dissociative electron attachment to gas-phase MoHF yielding H⁻ and MoF; PBE0-D3(BJ)//ωB97X-D3(BJ) (remark: not checked against measurements); Eth (thermochemical, 0 K): 1.89 eV
I⁻ + SiH2F⁺ ion-pair channel of gas-phase SiH2FI under electron impact; ωB97M-V//ωB97X-D3(BJ) (remark: not checked against measurements); Eth (thermochemical, 0 K): 8.30 eV